Computed values

According to r2SCAN+U+rVV10, Tutton salt Tl2Mn(SO4)2·6H2O has a high-frequency edge of the phonon DOS of 3515 cm⁻¹, a highest zone-centre LO frequency of 3515 cm⁻¹, a mean vibrational frequency of 905 cm⁻¹, a ΘD from the first moment of the phonon DOS of 1737 K, a max. phononic bandgap width of 1577 cm⁻¹ and a vibrational energy at 0 K of 168.4 meV per atom. According to r2SCAN, SrAlGeH (space group P3m1) has a high-frequency edge of the phonon DOS of 1386 cm⁻¹, a highest zone-centre LO frequency of 1375 cm⁻¹, a mean vibrational frequency of 387 cm⁻¹, a ΘD from the first moment of the phonon DOS of 743 K, a max. phononic bandgap width of 462 cm⁻¹ and a vibrational energy at 0 K of 72.0 meV per atom. At the r2SCAN level, rhombohedral KTe3O6F (space group R-3) shows a high-frequency edge of the phonon DOS of 758 cm⁻¹, a highest zone-centre LO frequency of 752 cm⁻¹, a mean vibrational frequency of 298 cm⁻¹, a ΘD from the first moment of the phonon DOS of 571 K, a max. phononic bandgap width of 104 cm⁻¹ and a vibrational energy at 0 K of 55.4 meV per atom. According to r2SCAN+U, rhombohedral Rb2MnU3O11 (space group R-3c) has a high-frequency edge of the phonon DOS of 813 cm⁻¹, a mean vibrational frequency of 291 cm⁻¹, a ΘD from the first moment of the phonon DOS of 559 K, a max. phononic bandgap width of 74 cm⁻¹, a vibrational energy at 0 K of 54.2 meV per atom and a heat capacity per unit mass at constant volume and 298 K of 0.313 J/(g K). At the r2SCAN+U level, rhombohedral FeCrO3 (space group R-3) shows a high-frequency edge of the phonon DOS of 678 cm⁻¹, a mean vibrational frequency of 392 cm⁻¹, a ΘD from the first moment of the phonon DOS of 752 K, a max. phononic bandgap width of 25 cm⁻¹, a vibrational energy at 0 K of 72.9 meV per atom and a heat capacity per unit mass at constant volume and 298 K of 0.590 J/(g K). At the r2SCAN level, La4Ge3S12 (space group R3c) shows a high-frequency edge of the phonon DOS of 422 cm⁻¹, a highest zone-centre LO frequency of 422 cm⁻¹, a mean vibrational frequency of 200 cm⁻¹, a ΘD from the first moment of the phonon DOS of 384 K, a max. phononic bandgap width of 73 cm⁻¹ and a vibrational energy at 0 K of 37.3 meV per atom. According to r2SCAN+rVV10, orthorhombic KGa2Cl7 (space group Pna21) has a high-frequency edge of the phonon DOS of 423 cm⁻¹, a highest zone-centre LO frequency of 423 cm⁻¹, a mean vibrational frequency of 167 cm⁻¹, a ΘD from the first moment of the phonon DOS of 321 K, a max. phononic bandgap width of 102 cm⁻¹ and a vibrational energy at 0 K of 31.1 meV per atom. At the r2SCAN level, L12 ZrIr3 shows a high-frequency edge of the phonon DOS of 225 cm⁻¹, a mean vibrational frequency of 150 cm⁻¹, a ΘD from the first moment of the phonon DOS of 289 K, a max. phononic bandgap width of 7 cm⁻¹, a vibrational energy at 0 K of 28.0 meV per atom and a heat capacity per unit mass at constant volume and 298 K of 0.143 J/(g K). At the r2SCAN+rVV10 level, triclinic AgBiP2S6 (space group P-1) shows a high-frequency edge of the phonon DOS of 604 cm⁻¹, a highest zone-centre LO frequency of 604 cm⁻¹, a mean vibrational frequency of 239 cm⁻¹, a ΘD from the first moment of the phonon DOS of 458 K, a max. phononic bandgap width of 80 cm⁻¹ and a vibrational energy at 0 K of 44.4 meV per atom. At the r2SCAN+rVV10 level, orthorhombic Cs2IrOCl5 (space group Cmcm) shows a high-frequency edge of the phonon DOS of 822 cm⁻¹, a highest zone-centre LO frequency of 822 cm⁻¹, a mean vibrational frequency of 174 cm⁻¹, a ΘD from the first moment of the phonon DOS of 334 K, a max. phononic bandgap width of 486 cm⁻¹ and a vibrational energy at 0 K of 32.4 meV per atom. At the r2SCAN level, tetragonal Nd2AlO3N (space group I4mm) shows a high-frequency edge of the phonon DOS of 783 cm⁻¹, a highest zone-centre LO frequency of 751 cm⁻¹, a mean vibrational frequency of 347 cm⁻¹, a ΘD from the first moment of the phonon DOS of 666 K, a max. phononic bandgap width of 0 cm⁻¹ and a vibrational energy at 0 K of 64.5 meV per atom. At the r2SCAN+U level, hexagonal TlNiF3 (space group P63/mmc) shows a high-frequency edge of the phonon DOS of 508 cm⁻¹, a mean vibrational frequency of 209 cm⁻¹, a ΘD from the first moment of the phonon DOS of 400 K, a max. phononic bandgap width of 32 cm⁻¹, a vibrational energy at 0 K of 38.8 meV per atom and a heat capacity per unit mass at constant volume and 298 K of 0.350 J/(g K). According to r2SCAN+U+rVV10, CoZrBr6 (space group C2/c) has a high-frequency edge of the phonon DOS of 271 cm⁻¹, a mean vibrational frequency of 122 cm⁻¹, a ΘD from the first moment of the phonon DOS of 234 K, a max. phononic bandgap width of 24 cm⁻¹, a vibrational energy at 0 K of 22.7 meV per atom and a heat capacity per unit mass at constant volume and 298 K of 0.306 J/(g K). According to r2SCAN, Sr4PtO6 (space group R-3c) has a high-frequency edge of the phonon DOS of 579 cm⁻¹, a highest zone-centre LO frequency of 579 cm⁻¹, a mean vibrational frequency of 279 cm⁻¹, a ΘD from the first moment of the phonon DOS of 536 K, a max. phononic bandgap width of 21 cm⁻¹ and a vibrational energy at 0 K of 51.9 meV per atom. At the r2SCAN level, SrZn2N2 (space group P-3m1) shows a high-frequency edge of the phonon DOS of 523 cm⁻¹, a highest zone-centre LO frequency of 520 cm⁻¹, a mean vibrational frequency of 263 cm⁻¹, a ΘD from the first moment of the phonon DOS of 504 K, a max. phononic bandgap width of 51 cm⁻¹ and a vibrational energy at 0 K of 48.9 meV per atom. According to r2SCAN, rhombohedral Na4RuH6 (space group R-3c) has a high-frequency edge of the phonon DOS of 1678 cm⁻¹, a mean vibrational frequency of 614 cm⁻¹, a ΘD from the first moment of the phonon DOS of 1177 K, a max. phononic bandgap width of 418 cm⁻¹, a vibrational energy at 0 K of 114.1 meV per atom and a heat capacity per unit mass at constant volume and 298 K of 0.799 J/(g K). According to r2SCAN+rVV10, C6H14N4 (space group C2/c) has a high-frequency edge of the phonon DOS of 3111 cm⁻¹, a mean vibrational frequency of 1277 cm⁻¹, a ΘD from the first moment of the phonon DOS of 2450 K, a max. phononic bandgap width of 1271 cm⁻¹, a vibrational energy at 0 K of 237.6 meV per atom and a heat capacity per unit mass at constant volume and 298 K of 1.43 J/(g K). At the r2SCAN level, orthorhombic Cu2OF2 (space group Ibam) (remark: has imaginary modes; may be too low, without LO-TO splitting) shows a high-frequency edge of the phonon DOS of 638 cm⁻¹. At the r2SCAN level, Pb5ZrTi4O15 (space group Cmm2) shows a high-frequency edge of the phonon DOS of 866 cm⁻¹, a highest zone-centre LO frequency of 835 cm⁻¹, a mean vibrational frequency of 303 cm⁻¹, a ΘD from the first moment of the phonon DOS of 581 K, a max. phononic bandgap width of 20 cm⁻¹ and a vibrational energy at 0 K of 56.3 meV per atom. According to r2SCAN+rVV10, cubic Tl3TaSe4 (space group I-43m) has a high-frequency edge of the phonon DOS of 284 cm⁻¹, a highest zone-centre LO frequency of 284 cm⁻¹, a mean vibrational frequency of 97 cm⁻¹, a ΘD from the first moment of the phonon DOS of 186 K, a max. phononic bandgap width of 138 cm⁻¹ and a vibrational energy at 0 K of 18.1 meV per atom. At the r2SCAN+rVV10 level, rhombohedral PtTe (space group R-3m) shows a high-frequency edge of the phonon DOS of 183 cm⁻¹, a mean vibrational frequency of 123 cm⁻¹, a ΘD from the first moment of the phonon DOS of 237 K, a max. phononic bandgap width of 30 cm⁻¹, a vibrational energy at 0 K of 23.0 meV per atom and a heat capacity per unit mass at constant volume and 298 K of 0.149 J/(g K). At the r2SCAN level, monoclinic Sc4TiO4Se4 (space group C2/m) (remark: has imaginary modes; may be too low, without LO-TO splitting) shows a high-frequency edge of the phonon DOS of 637 cm⁻¹. At the r2SCAN+U+rVV10 level, orthorhombic TlMnCl3 (space group Pnma) shows a high-frequency edge of the phonon DOS of 274 cm⁻¹, a highest zone-centre LO frequency of 273 cm⁻¹, a mean vibrational frequency of 132 cm⁻¹, a ΘD from the first moment of the phonon DOS of 254 K, a max. phononic bandgap width of 0 cm⁻¹ and a vibrational energy at 0 K of 24.6 meV per atom. According to r2SCAN, monoclinic KUO3I (space group P21/m) has a high-frequency edge of the phonon DOS of 891 cm⁻¹, a highest zone-centre LO frequency of 882 cm⁻¹, a mean vibrational frequency of 250 cm⁻¹, a ΘD from the first moment of the phonon DOS of 479 K, a max. phononic bandgap width of 174 cm⁻¹ and a vibrational energy at 0 K of 46.4 meV per atom.